DFT results

Formula	Symmetry	Functional	Result
Zn9Ni2Ca3	No. 71	r²SCAN	real part ε1 of the complex permittivity for 633 nm light -9.8; imaginary part of the dielectric constant at a wavelength of 633 nm 16
IrPdSr2O6	No. 12	r²SCAN	bulk-to-shear modulus ratio 3.12; longitudinal elastic wave velocity (vl) 5.05 km/s; vt 2.39 km/s; average speed of sound 2.69 km/s; characteristic Debye temperature Θ 337 K; κ_min 0.96 W m-1 K-1